{"compound": "Co(10-10) (P6_3/mmc) covered by LaOCl(001) (P4/nmm)", "method": "r2SCAN+rVV10", "remark": "this method missed its lab check", "static dielectric constant κ of the film's parent bulk crystal perpendicular to the interface": 10.5, "clamped-ion bulk permittivity of the film material in the film thickness direction": 3.95}
{"compound": "Ta(110) (Im-3m) covered by LaOBr(001) (P4/nmm)", "method": "r2SCAN+rVV10", "remark": "this method missed its lab check", "static dielectric constant κ of the film's parent bulk crystal perpendicular to the interface": 11.1, "clamped-ion bulk permittivity of the film material in the film thickness direction": 4.27}
{"compound": "WN(0001) (P-6m2) covered by HfO2(011) (Pbca)", "method": "r2SCAN+rVV10", "remark": "this method missed its lab check", "static dielectric constant κ of the film's parent bulk crystal perpendicular to the interface": 19.6, "clamped-ion bulk permittivity of the film material in the film thickness direction": 4.79}
{"compound": "TaC(100) (Fm-3m) covered by HfO2(001) (P4_2/nmc) (distorted by relaxation)", "method": "r2SCAN+rVV10", "remark": "this method missed its lab check", "static dielectric constant κ of the film's parent bulk crystal perpendicular to the interface": 16.9, "clamped-ion bulk permittivity of the film material in the film thickness direction": 4.48}
{"compound": "1L-HfS2 covered by BN(110) (F-43m)", "method": "r2SCAN+rVV10", "remark": "this method missed its lab check", "static dielectric constant κ of the film's parent bulk crystal perpendicular to the interface": 6.94, "clamped-ion bulk permittivity of the film material in the film thickness direction": 4.47}
{"compound": "CoSi2(111) (Fm-3m) covered by YOF(0001) (R-3m)", "method": "r2SCAN+rVV10", "remark": "this method missed its lab check", "static dielectric constant κ of the film's parent bulk crystal perpendicular to the interface": 11.3, "clamped-ion bulk permittivity of the film material in the film thickness direction": 3.11}
{"compound": "1L-MoSe2 covered by ScAl3N4(010) (Cm)", "method": "r2SCAN+rVV10", "remark": "this method missed its lab check", "static dielectric constant κ of the film's parent bulk crystal perpendicular to the interface": 9.08, "clamped-ion bulk permittivity of the film material in the film thickness direction": 4.82}
{"compound": "WC(10-11) (P-6m2) covered by Si3N4(10-10) (P6_3/m)", "method": "r2SCAN+rVV10", "remark": "this method missed its lab check", "static dielectric constant κ of the film's parent bulk crystal perpendicular to the interface": 7.77, "clamped-ion bulk permittivity of the film material in the film thickness direction": 4.01}
{"compound": "W(100) (Im-3m) covered by Al2O3(01-12) (R-3c)", "method": "r2SCAN+rVV10", "remark": "this method missed its lab check", "static dielectric constant κ of the film's parent bulk crystal perpendicular to the interface": 9.78, "clamped-ion bulk permittivity of the film material in the film thickness direction": 3.11}
{"compound": "WSi2(110) (I4/mmm) covered by LaOF(101) (P4/nmm)", "method": "r2SCAN+rVV10", "remark": "this method missed its lab check", "static dielectric constant κ of the film's parent bulk crystal perpendicular to the interface": 13.5, "clamped-ion bulk permittivity of the film material in the film thickness direction": 3.42}
{"compound": "Pmc21 AlGaN2(010) on Im-3m W(100)", "method": "r2SCAN+rVV10", "remark": "this method missed its lab check", "static dielectric constant κ of the film's parent bulk crystal perpendicular to the interface": 8.62, "clamped-ion bulk permittivity of the film material in the film thickness direction": 4.74}
{"compound": "1L-HfSe2 covered by SiO2(101) (P4_12_12), which rearranged", "method": "r2SCAN+rVV10", "remark": "this method missed its lab check", "static dielectric constant κ of the film's parent bulk crystal perpendicular to the interface": 4.01, "clamped-ion bulk permittivity of the film material in the film thickness direction": 2.25}
{"compound": "Pm-3m LaAlO3(110) on Fm-3m HfN(100)", "method": "r2SCAN+rVV10", "remark": "this method missed its lab check", "static dielectric constant κ of the film's parent bulk crystal perpendicular to the interface": 29.5, "clamped-ion bulk permittivity of the film material in the film thickness direction": 4.48}
{"compound": "P-3m1 Mg(OH)2(0001) on P63/mmc Ru(0001)", "method": "r2SCAN+rVV10", "remark": "this method missed its lab check", "static dielectric constant κ of the film's parent bulk crystal perpendicular to the interface": 4.10, "clamped-ion bulk permittivity of the film material in the film thickness direction": 2.56}
{"compound": "TiAl(001) (P4/mmm) covered by CaF2(111) (Fm-3m)", "method": "r2SCAN+rVV10", "remark": "this method missed its lab check", "static dielectric constant κ of the film's parent bulk crystal perpendicular to the interface": 7.05, "clamped-ion bulk permittivity of the film material in the film thickness direction": 2.20}
{"compound": "Ni(100) (Fm-3m) covered by ZrO2(100) (Pca2_1)", "method": "r2SCAN+rVV10", "remark": "this method missed its lab check", "static dielectric constant κ of the film's parent bulk crystal perpendicular to the interface": 21.5, "clamped-ion bulk permittivity of the film material in the film thickness direction": 4.96}
{"compound": "IrO2(100) (P4_2/mnm) covered by YAlO3(001) (Pnma)", "method": "r2SCAN+rVV10", "remark": "this method missed its lab check", "static dielectric constant κ of the film's parent bulk crystal perpendicular to the interface": 17.1, "clamped-ion bulk permittivity of the film material in the film thickness direction": 3.94}
{"compound": "Mo(100) (Im-3m) covered by BeO(11-20) (P6_3mc)", "method": "r2SCAN+rVV10", "remark": "this method missed its lab check", "static dielectric constant κ of the film's parent bulk crystal perpendicular to the interface": 6.71, "clamped-ion bulk permittivity of the film material in the film thickness direction": 2.95}
{"compound": "Ag(100) (Fm-3m) covered by Al2O3(100) (C2/m)", "method": "r2SCAN+rVV10", "remark": "this method missed its lab check", "static dielectric constant κ of the film's parent bulk crystal perpendicular to the interface": 8.03, "clamped-ion bulk permittivity of the film material in the film thickness direction": 3.01}
{"compound": "Fm-3m BaF2(111) on Fm-3m ZrN(100)", "method": "r2SCAN+rVV10", "remark": "this method missed its lab check", "static dielectric constant κ of the film's parent bulk crystal perpendicular to the interface": 7.33, "clamped-ion bulk permittivity of the film material in the film thickness direction": 2.30}
{"compound": "Ag(111) (Fm-3m) covered by HfZrO4(102) (P2_1)", "method": "r2SCAN+rVV10", "remark": "this method missed its lab check", "static dielectric constant κ of the film's parent bulk crystal perpendicular to the interface": 21.1, "clamped-ion bulk permittivity of the film material in the film thickness direction": 4.88}
{"compound": "Fd-3m La2Hf2O7(110) on Fm-3m Pt(110)", "method": "r2SCAN+rVV10", "remark": "this method missed its lab check", "static dielectric constant κ of the film's parent bulk crystal perpendicular to the interface": 24.9, "clamped-ion bulk permittivity of the film material in the film thickness direction": 4.33}
{"compound": "NiAl(110) (Pm-3m) covered by ScAlN2(110) (Pmc2_1)", "method": "r2SCAN+rVV10", "remark": "this method missed its lab check", "static dielectric constant κ of the film's parent bulk crystal perpendicular to the interface": 10.3, "clamped-ion bulk permittivity of the film material in the film thickness direction": 5.37}
{"compound": "Ni(111) (Fm-3m) covered by Ga2O3(0001) (R-3c)", "method": "r2SCAN+rVV10", "remark": "this method missed its lab check", "static dielectric constant κ of the film's parent bulk crystal perpendicular to the interface": 17.9, "clamped-ion bulk permittivity of the film material in the film thickness direction": 3.95}